one Ca atom on free-standing 1L 1H-MoS2 with a 21.8°-misoriented 5-7 tilt boundary with S-S bonds, at the top of the penetration barrier; r2SCAN+rVV10; perpendicular distance from the mid-plane of the sheet 0.00 Å; Bader charge on the Ca atom 1.26 e; Hirshfeld spin moment of Ca 0.09 μ_B; total magnetisation 2 μ_B; shortest Ca-S distance 2.60 Å; shortest Ca-Mo distance 2.74 Å
the reaction CH3C(CH2)CH2* → tmm* + H* on Al-terminated θ-CuAl2(001), tmm: trimethylenemethane; RPBE//rev-vdW-DF2; activation energy from the adsorbed reactant 0.96 eV
gaseous TaPhF4⁺, doublet, cation of: tetrafluoro(phenyl)tantalum; ωB97X-D3(BJ); vibrational zero-point energy 2.661 eV
3C-SiC in F-43m, Sr on C's site, charge +4; DFT-PBEsol (remark: from a small supercell, whose images affect the defect strongly; rough, as an atom is too loosely held to be harmonic); force constant k of the Sr–Si stretch (4 nearest Si atoms) 7.3 eV/Å²
helium–rhodium neutral-atom pair in isolation, spin treatment: unrestricted, state: lowest found; scalar-relativistic r2SCAN; ⟨S²⟩(R = 2.2 Å) 3.75; ⟨S²⟩(R = 2.4 Å) 3.75; ⟨S²⟩(R = 2.6 Å) 3.75; ⟨S²⟩(R = 2.8 Å) 3.75
cubic aluminium in Fm-3m, No. 225, cleavage fracture on (310) planes, stepped cut, 6.31 × 7.98 Å cell; PBEsol on rescaled r2SCAN geometries (remark: not checked against measurements); relaxed work of separation W_sep for the lowest-energy structure found with r2SCAN (both surfaces combined) 2.37 J m⁻²
NiAl(110) with 1.1 F per nm² on its terrace, etch step *Ni + *F → NiF(g) (the Ni is an adatom, and takes F from the terrace), 0.92 nm² cell; r2SCAN+rVV10; nickel-fluorine distance in the transition-state geometry, for the bond that forms 2.57 Å; lower bound on the imaginary frequency of the transition state 85 cm-1
Ir(111), with a quarter layer of O in fcc hollows (2×2), C atom (in C9H15Pt; bonded to 3 H and Pt; 5.4 Å above the adsorbate-free surface's top heavy atom) of the adsorbed product of the step Pt(MeCp)Me3 → C9H15Pt* + H* (Pt(MeCp)Me3 dissociates at a C-H bond of the ring's methyl), coverage 0.98 per nm²; RPBE ΔSCF on r2SCAN+rVV10 geometries (remark: not checked against measurements; the product may have lower forms; a charge-transfer final state, so the main line may lie higher); C 1s BE shift (adsorbate-free surface WF added, ref. C bonded to 3 H and Pt in MeCpPtMe3 gas) 0.32 eV
interstitial hydrogen in amorphous indium gallium zinc oxide (In:Ga:Zn = 4:2:3), total charge +1, hydroxyl with metal–O distances 1.97 Å (Zn), 2.15 Å (In), 2.24 Å (Zn), H lying 1.69 Å from the nearest other O; DFT-r2SCAN (remark: a learned potential made the glass; this method's wavenumbers just missed their lab check); harmonic O-H stretching frequency 2948 cm-1; O-H bond length 1.005 Å; Bader charge on H 0.62 e
CH3CH2CH2CH2 adsorbed on the Al/Sc termination of Al3Sc(111); RPBE//rev-vdW-DF2 (remark: the same calculation in rev-vdW-DF2 missed its lab check); formation energy ΔE_f with respect to gaseous CH4 and H2 3.24 eV
gas-phase dissociation InBr3(NHMe2) → InBr2(NHMe2) + Br; ωB97M-V//ωB97X-D3(BJ) (remark: not checked against measurements); bond strength (BDE, 0 K) 3.48 eV
amorphous In-Ga-Zn-O (In:Ga:Zn = 5:1:6), O atom (neighbours Zn at 2.05 Å (which has 4 O), In at 2.09 Å (5 O), In at 2.19 Å (4 O); 2.15 Å from the defect) at an O vacancy (charge +1; the missing O was bonded to 4 In; nearest metals In at 1.7 Å, In at 2.2 Å, In at 2.3 Å, In at 2.4 Å and Zn at 3.7 Å); LAK on r2SCAN geometries (remark: a learned potential made the glass; it may ionize in a larger cell; this form is never the stable one in HSE06); N_s↑ − N_s↓ in the atom's PAW sphere 0.009 electrons; α minus β p-electron population in the atom's PAW sphere 0.056 electrons
Σ57(774)[1-10] STGB in bcc Ta; DFT-r2SCAN (remark: not checked against measurements); W_sep (to plain, relaxed crystal faces) 4.29 J m⁻²; work of separation of the perfect crystal along the grain boundary planes 5.77 J m⁻²
B_Ru in RuAl(100) (Al-terminated, site depth 4.3 Å), relaxed B position: off-site; rev-vdW-DF2 (remark: this method missed its lab check on pure metals); energy change on replacing one ruthenium atom with boron drawn from gaseous BH3 less 3/2 H2, the removed atom going to solid ruthenium 1.14 eV
tetragonal AlTiN2 in I4_1/amd, No. 141, interstitial O diffusion, in its equilibrium configuration O kicks out a host N atom and occupies its site; PBEsol on rescaled r2SCAN geometries (remark: not checked against measurements); 3D migration energy barrier E_m without zero-point correction 2.47 eV; activation energy for three-dimensional migration including r2SCAN zero-point energy 2.46 eV
gaseous Hf(NMe2)2(OEt), name: bis(dimethylamido)(ethoxo)hafnium; ωB97M-V without VV10//ωB97X-D3(BJ) (remark: not checked against measurements); orientationally averaged static electronic polarizability 23.3 Å^3